Calculated properties

formula; symmetry; case; method; remark; result
RbTlIn2Cl4; P2/m; -; GGA-PBEsol; -; average volume per atom 32 A^3/atom
SbPTeSe2; Cm; -; rVV10; -; lowest zone-center optical phonon frequency (negative if imaginary) -97.12 cm-1
trigonal RuMo3C2N2; P-3m1; -; MACE-MPA-0 (machine-learned potential); -; "C44 133.8 GPa; polycrystalline Poisson's ratio ν (Hill average) 0.311; vL (polycrystal) 7.807 km/s; transverse elastic wave velocity in the polycrystal 4.090 km/s; Debye temperature from elastic wave velocities 632.4 K"
orthorhombic Ba2MgSi; Amm2; -; LAK; -; computed bandgap 0.0 eV
tetragonal ZnZr2Sn; I4/mmm; -; r2SCAN-L; -; computed bandgap 0.0 eV
Sc3Ti3W2Zn4; I4/mmm; -; DFT-LDA; -; computed bandgap 0.0 eV
monoclinic MoTiSiGe3; C2; -2.25% equibiaxial strain in (010), other strain components zero; r²SCAN; without LO-TO splitting; maximum zone-center phonon frequency (no LO-TO splitting) 402 cm-1
rhombohedral InGaB2N4; R3m; -; GGA-PBEsol; -; computed minimum direct energy gap 0.678 eV
tetragonal CoAg7; I4/mmm; -; MACE-MPA-0 (machine-learned potential); not the ground state; lowest zone-center optical phonon frequency (negative if imaginary) 72.48 cm-1
monoclinic Rb2TlInTe2; Pm; -; GAM; -; ΔHf -0.5 eV/atom
orthorhombic SrPtGe3; Fmm2; -; DFT-LDA; -; electronic DOS in a window of about ±0.4 eV centered on the Fermi energy 0.321 states/eV per atom
trigonal Sc3GeTe2; P-3m1; -; PET-OMAD-S (machine-learned potential); -; "polycrystalline shear modulus in the Voigt-Reuss-Hill approximation 45.33 GPa; VRH-averaged elastic modulus E 111.6 GPa; C11 127.5 GPa; C12 30.49 GPa; C13 49.14 GPa; C33 108.4 GPa"
monoclinic Li3AsSe3S; Cm; -; PET-MAD-S 1.6 (machine-learned potential); -; lowest zone-center optical phonon frequency (negative if imaginary) 60.96 cm-1
orthorhombic CaMg2CdO4; Cmmm; -; DFT-LDA; -; average electron effective mass 0.29 m_e
trigonal Sn3PtS4Se4; P3m1; -; SCAN+rVV10; doubtful: the cell isn't fully relaxed; ΔHf -0.5 eV/atom
monoclinic CaTaNbO6; Cm; -; r²SCAN; -; computed bandgap 4.3 eV
Hf3S2Se3Te; P3m1; -2.4% biaxial strain in the (0001) plane; rVV10; -; "electronic DOS in a window of about ±0.2 eV centered on the Fermi energy 0.195 states/eV per atom; strain energy 10.55 meV atom⁻¹; mean in-plane stress (negative in compression) -2.940 GPa"
stannite copper cadmium tin sulfide; I-42m; uniaxially strained by +2.4% along [100]; PET-MAD-S 1.6 (machine-learned potential); without LO-TO splitting; maximum zone-center phonon frequency (no LO-TO splitting) 328 cm-1
YCu4Ag; F-43m; -; HSE; -; lowest zone-center optical phonon frequency (negative if imaginary) 102.5 cm-1
orthorhombic BaNi2P4; -; -; HSE; -; electronic DOS in a window of about ±0.2 eV centered on the Fermi energy 0.188 states/eV per atom
orthorhombic AuSnSb2; Cmmm; pressurized to 2 GPa; r²SCAN; -; computed bandgap 0.0 eV
trigonal InGaP2; P3m1; pressurized to 0.5 GPa; SevenNet-0+D3(BJ) (machine-learned potential); -; average volume per atom 23 A^3/atom
orthorhombic GaAl3As4; Amm2; -; r²SCAN; -; average volume per atom 23 A^3/atom
W2RuNi; Pmm2; +2% uniaxial strain along [001]; HSE; -; average volume per atom 14 A^3/atom